According to r2SCAN+rVV10, As₄B₂CdZn in I-42m has a heat of formation of 0.0 eV per atom. At the r²SCAN level, Ni₄Pd₁₁Se₂Zn in Pmmm shows a heat of formation of -0.1 eV per atom. At the r2SCAN+rVV10 level, Sr2ThS4 in I-42d shows a heat of formation of -2.4 eV per atom. At the r2SCAN+rVV10 level, MoO₇Y₂ in P-1 shows a heat of formation of -2.9 eV per atom. According to r2SCAN+rVV10, CrTe₄V in P2/m has a heat of formation of -0.4 eV per atom. At the r2SCAN+U level, CrInMo₂O₆ in R3 shows a heat of formation of -2.0 eV per atom. According to r²SCAN, CCoMg in P2/m has a heat of formation of 0.1 eV per atom. According to r²SCAN, Cr2TeSe in P-6m2 has a heat of formation of -0.5 eV per atom. At the r²SCAN level, Ba2GaSe3 in Immm shows a heat of formation of -1.6 eV per atom. At the HSE06+D3 level, C₃₀H₁₀O₂N₁₀S₁₂ in P-1 shows a heat of formation of 0.1 eV per atom. According to r²SCAN, AuCa₄Sb₃ in Pnma has a heat of formation of -1.1 eV per atom. At the r2SCAN+rVV10 level, CdI2-type silicon disulfide shows a heat of formation of -0.7 eV per atom. Experiment gives SiS2 (Ibam) a formation enthalpy of -250.6 kJ/mol (298 K). According to r2SCAN+rVV10, As₄HfNi₄ in Pm has a heat of formation of -0.4 eV per atom. At the r²SCAN level, AlC₂Sr in R-3m shows a heat of formation of -0.1 eV per atom. At the r2SCAN+rVV10 level, La₂RhSe₆Zn in P2₁/c shows a heat of formation of -1.4 eV per atom. According to r2SCAN+U, GaO₃Rh in R-3 (spin polarization neglected) has a heat of formation of -1.5 eV per atom. According to r²SCAN, NbPdZn₂ in P4mm has a heat of formation of -0.3 eV per atom. At the r2SCAN+rVV10 level, F₄SeY₂ in R-3m shows a heat of formation of -4.0 eV per atom. According to r2SCAN+rVV10, NbAsS5 in R3m has a heat of formation of -0.3 eV per atom. According to r2SCAN+rVV10, O₇RuV₂ in P2₁/c has a heat of formation of -2.1 eV per atom. According to r2SCAN+U+rVV10, AuCrF₇ in P-1 has a heat of formation of -1.9 eV per atom. At the r2SCAN+U level, Cu₃O₅V in P2/c shows a heat of formation of -1.3 eV per atom. At the r²SCAN level, LaO₆Pd₂V in P-1 shows a heat of formation of -2.1 eV per atom. At the r2SCAN+rVV10 level, CoRh3Bi8 in P1 shows a heat of formation of -0.1 eV per atom.